Within HSE06 ΔSCF on r2SCAN+rVV10 geometries, a surface Hf atom (bonded to 6 O, and to N of the adsorbate; 3.2 Å below the adsorbate-free surface's top heavy atom) beside intact adsorbed NEt3 on amorphous HfO2 bearing 6.7 OH groups per square nanometer (coverage 0.84 per nm²) (remark: its lab check passed, but had no case like this; one small patch, and a learned potential made the glass; less sure for a transition metal in a compound) is found to have a XPS chemical shift of Hf 4f7/2 from the substrate component of 0.30 eV.
Within rev-vdW-DF2, the reaction SiClI3* → SiClI2* + I* on Si-terminated tetragonal MoSi2(112) (remark: the saddle is mainly another motion than the bond's breaking; further bonds break past the saddle) is found to have a Si–I distance in the transition state, breaking bond of 4.20 Å, an imaginary frequency of the transition state (magnitude, rigid slab) of 58 cm⁻¹, a total net Bader charge of the adsorbed species in the TS geometry of -0.85 e and a ΔZPE‡ (forward) of -0.01 eV.
A Zr atom (bonded to 6 O at 2.00 to 2.58 Å and 1 Cl at 2.52 Å; bonded to the added Cl; 2.9 Å into the orthorhombic Hf0.5Zr0.5O2 from the electrode's outer plane that the polarization points away from) at Cl on O's site (1.6 Å into the orthorhombic Hf0.5Zr0.5O2 from the electrode's outer plane that the polarization points away from) in a stack of orthorhombic Hf0.5Zr0.5O2 capacitor with TiN(111) electrodes and an excess of 5.6 oxygen atoms per nm² was studied in PBEsol ΔSCF on r2SCAN geometries (remark: atoms' shifts narrowly missed their lab check; one small model of the interface; the oxide has a head-to-head domain wall; without the defect, a final state screened by an electron from the metal, up to 1 eV under the poorly screened one; a final state screened by an electron from the metal, up to 1 eV under the poorly screened one), where its change in the same atom's Zr 3d binding energy on introducing the defect equals -0.21 eV, its ΔEB^initial(Zr 3d) vs. the same atom without the defect equals 0.02 eV and its contribution of final-state screening to the zirconium 3d XPS shift compared with the same atom without the defect equals -0.23 eV.
ZrO2:Ti (Pca2₁, Ti on 12.5% of cation sites) ((111) film at 0% biaxial strain, one quasi-random Zr28Ti4O64 cell, single domain, axis 1 the long one and 3 along the polarization as counted from fluorite) was studied in r2SCAN+rVV10, where its piezoelectric tensor component e33 at fixed internal coordinates equals 0.67 C m⁻², its internal-strain contribution to the piezoelectric constant e33 equals -3.56 C m⁻² and its clamped-ion component C33 of the elastic tensor equals 430 GPa.